HSE06 on r²SCAN geometries predicts that an O atom (bonded to 2 In, 1 Ga and 1 Zn; to 1 In, 1 Ga and 1 Zn without the defect; 2.78 Å from the defect) at an O vacancy holding two H (charge 0; as two H on metals; the missing O was bonded to 3 In and 1 Zn; nearest metals In at 2.1 Å, In at 2.3 Å, Zn at 2.3 Å, In at 2.4 Å and Zn at 2.9 Å) in amorphous-phase InGaZnO4 (remark: such values missed their lab check; a learned potential made the glass; includes a lasting rearrangement of the glass) has a quadrupole coupling C_Q of ¹⁷O of -2.13 MHz.